When F5N2P in P1, no. 1 (under 1.5 GPa pressure) is calculated with rVV10, the lowest optical phonon at the zone centre (negative if imaginary) is 36.84 cm⁻¹.
When Sn2Te5 in C2/m, no. 12 is calculated with r2SCANh, the volume is 36.9 Å³/atom.
When C4NbTa2V in P4/mmm, no. 123 is calculated with SevenNet-l3i5 (machine-learned potential), the elastic constant C44 is 108.1 GPa, the Poisson's ratio (Hill average) is 0.298, the longitudinal speed of sound in a polycrystal is 7.196 km/s, the transverse speed of sound in a polycrystal is 3.858 km/s and the elastic Debye temperature is 578.5 K.
When Pt2S3Se2TaTe in Cm, no. 8 is calculated with HSE06+D3(BJ), the density of states within about 0.4 eV of the Fermi level is 0.273 states/eV per atom and the energy of mixing from TaPt2S3Se3 and TaPt2S3Te3 in the Cm structure is -32.01 meV/atom.
When Mg6ScY in P4/mmm, no. 123 is calculated with PET-MAD-S 1.6 (machine-learned potential), the formation energy is -0.05 eV/atom.
We ran TPSSh on ScInN2 in P4/nmm (+1.5% biaxial strain in the (001) plane, other dimensions held) and found that its calculated band gap is 1.28 eV.
When Pb4SnSe5 in C2/m is calculated with hybrid DFT (HSE06), the calculated band gap is 0.52 eV.
When Bi6O12W in R-3, no. 148 (+4.5% shear, axes [1-100] and [11-20]) is calculated with B1WC, the calculated band gap is 3.37 eV.